Simulation summary

When the reaction [C4H9S]* + Si(OH)(OtBu)3 → OH* + [C4H9S]Si(OtBu)3 (Si(OH)(OtBu)3 = tris(tert-butoxy)(hydroxy)silane) at a full inhibitor layer of butanethiol (bound by BuSH → C4H9S* + ½ H2; 5.7 per nm²) on bare Ru(0001) surface (supercell area of 1.57 nm²) is calculated with optB88-vdW//r²SCAN+rVV10 (remark: not checked against measurements; a surface atom is drawn up, over an unknown barrier; an inhibitor lifts off the surface, over an unknown barrier; from a constrained structure, not a true saddle; its electronic state is in doubt), the transition-state energy relative to the separated reactants is 6.98 eV and the activation energy Ea referenced to the adsorbed state is 7.96 eV.

When the reaction ZnEt2 → ZnEt* + Et* (ZnEt2 = diethylzinc) at a full inhibitor layer of aniline (bound by aniline → C6H6N* + ½ H2; 4.5 per nm²), less one molecule per cell, on clean (100)-oriented TiN surface (supercell area of 1.78 nm²) is calculated with optB88-vdW//r²SCAN+rVV10 (remark: not checked against measurements), the transition-state energy relative to the separated reactants is -0.26 eV, the ΔE‡ shift of the TS level by the inhibitor (inhibited − uninhibited, best site on each) is -0.42 eV and the adsorbed-product state energy with respect to the isolated reactants is -0.66 eV.

We ran optB88-vdW//r²SCAN+rVV10 on the reaction Ru(dmpd)2 → C14H21Ru* + H* (by C-H scission; Ru(dmpd)2 = bis(2,4-dimethylpentadienyl)ruthenium) at a full inhibitor layer of butanethiol (bound by BuSH → C4H9S* + ½ H2; 6.1 per nm²) on bare Cu(111) surface (supercell area of 1.48 nm²) (remark: not checked against measurements; a surface atom is drawn up, over an unknown barrier; from a constrained structure, not a true saddle) and found that its transition-state energy relative to the separated reactants is 4.26 eV, its activation energy Ea referenced to the adsorbed state is 4.87 eV and its ΔE‡ shift of the TS level by the inhibitor (inhibited − uninhibited, best site on each) is 3.89 eV.

We ran HSE06-D3(BJ)//r²SCAN+rVV10 on the reaction O-H* + ZrCl4 → O-ZrCl3* + HCl at a full inhibitor layer of (dimethylamino)trimethylsilane (bound by SiMe3(NMe2) + H* → SiC3H9* + C2H7N; 2.5 per nm²) on amorphous HfO2 with 6.7 OH per nm² (1.19 nm² cell) (remark: not checked against measurements; one patch of a glass that a learned potential made) and found that its transition-state energy relative to the separated reactants is -0.52 eV, its activation energy Ea referenced to the adsorbed state is 0.96 eV, its ΔE‡ shift of the TS level by the inhibitor (inhibited − uninhibited, best site on each) is 1.35 eV, its adsorbed-product state energy with respect to the isolated reactants is -0.81 eV and its overall reaction energy, separated reactants to separated products is -0.60 eV.

When the reaction O-[C3H9Si]* + GaCl3 → O-GaCl2* + [C3H9Si]Cl at a full inhibitor layer of (dimethylamino)trimethylsilane (bound by SiMe3(NMe2) + H* → SiC3H9* + C2H7N; 2.8 per nm²), less one molecule per cell, on amorphous SiO2 with 4.1 OH per nm² (1.45 nm² cell) is calculated with ωB97M-V//r²SCAN+rVV10 (remark: not checked against measurements; one patch of a glass that a learned potential made; the slab has a lower form), the transition-state energy relative to the separated reactants is 0.39 eV, the activation energy Ea referenced to the adsorbed state is 1.49 eV, the adsorbed-product state energy with respect to the isolated reactants is -0.42 eV and the overall reaction energy, separated reactants to separated products is -0.04 eV.

When the reaction [C9H21NO3Si]H* + Ru(EtCp)2 → [C9H21NO3Si]Ru(EtCp)* + EtCpH (Ru(EtCp)2 = bis(ethylcyclopentadienyl)ruthenium) at a full inhibitor layer of (3-aminopropyl)triethoxysilane (bound by APTES → SiC9H22NO3* + H*; 1.7 per nm²) on amorphous Si3N4 with 4.3 NH2 and 4.3 NH per nm² (1.16 nm² cell) is calculated with optB88-vdW//r²SCAN+rVV10 (remark: not checked against measurements; a spectator ligand has slipped on or left its metal; an unconfirmed saddle; its edge-sharing tetrahedra may be unusually reactive; one patch of a glass that a learned potential made; the reference layer relaxed to a lower form; the slab has a lower form), the transition-state energy relative to the separated reactants is 2.34 eV and the activation energy Ea referenced to the adsorbed state is 3.52 eV.

When the reaction O-H* + HfCl4 → O-HfCl3* + HCl at a full inhibitor layer of butanethiol (bound by BuSH + OH* → C4H9S* + H2O; 5.8 per nm²), less one molecule per cell, on hydroxylated (0001) face of hexagonal La2O3 at an areal OH density of 10.0 nm⁻² (supercell area of 1.20 nm²) is calculated with ωB97M-V//r²SCAN+rVV10 (remark: not checked against measurements; from a constrained structure, not a true saddle; the slab has a lower form; the surface has many forms, and lower ones may exist; the true top may be higher), the transition-state energy relative to the separated reactants is -0.05 eV, the activation energy Ea referenced to the adsorbed state is 0.60 eV and the ΔE‡ shift of the TS level by the inhibitor (inhibited − uninhibited, best site on each) is 2.58 eV.

We ran r²SCAN+rVV10 on the reaction MoCl5 → MoCl5* (between the inhibitors) at a full inhibitor layer of FC6H4NH2 (bound by FC6H4NH2 → C6H5NF* + ½ H2; 2.7 per nm²) on bare W(110) (1.48 nm² cell) (remark: not checked against measurements; the inhibitors move aside, over an unknown barrier; the top may be a constrained point on the way into the layer) and found that its transition-state energy relative to the separated reactants is -0.34 eV.

When the reaction C8H20NSi* + H2 → SiMe2(nBu)(NMe2) + H* at a full inhibitor layer of butyl(dimethylamino)dimethylsilane (bound by SiMe2(nBu)(NMe2) → SiC8H20N* + ½ H2; 2.0 per nm²) on bare Mo(110) surface (supercell area of 1.54 nm²) is calculated with rev-vdW-DF2//r²SCAN+rVV10 (remark: r2SCAN+rVV10 missed its lab check on layers' densities and losses; a barrierless path may exist; a higher saddle may lie on the way), the transition-state energy relative to the separated reactants is 0.05 eV and the maximum activation energy from any minimum along the reaction path is 1.33 eV.

We ran optB88-vdW//r²SCAN+rVV10 on the reaction O-H* + MoO2Cl2 → O-MoO2Cl* + HCl at a full inhibitor layer of 3-hexyne (bound by hexyne + H* → C6H11*; 2.8 per nm²) on OH-terminated wz-CoO(0001), 5.7 bridge-bonded OH per nm², a model for cobalt's native oxide (supercell area of 1.40 nm²) (remark: not checked against measurements; a higher saddle may lie on the way; an unconfirmed saddle; this method nearly closes the oxide's gap) and found that its transition-state energy relative to the separated reactants is 0.58 eV, its activation energy Ea referenced to the adsorbed state is 1.23 eV and its ΔE‡ shift of the TS level by the inhibitor (inhibited − uninhibited, best site on each) is 2.01 eV.

We ran r²SCAN+rVV10 on the reaction [C6H5N]H* + Ru(EtCp)2 → [C6H5N]Ru(EtCp)* + EtCpH (Ru(EtCp)2 = bis(ethylcyclopentadienyl)ruthenium) at a full inhibitor layer of aniline (bound by aniline + OH* → C6H6N* + H2O; 4.3 per nm²), less one molecule per cell, on amorphous InGaZnO4 with 6.9×10¹⁴ OH/cm² (supercell area of 1.16 nm²) (remark: not checked against measurements; a higher saddle may lie on the way; one patch of a glass that a learned potential made; the slab has a lower form) and found that its transition-state energy relative to the separated reactants is 3.40 eV.

When the reaction MoF6 → MoF5* + F* on GaN(0001) slab in which three of every four top gallium atoms carry OH and the fourth carries H2O (supercell area of 1.05 nm²) is calculated with ωB97M-V//r²SCAN+rVV10 (remark: r2SCAN+rVV10 missed its lab check on barriers; other bonds change too; the polar slab has an unscreened field; the saddle may be that of another motion; the slab has a lower form), the transition-state energy relative to the separated reactants is -0.32 eV.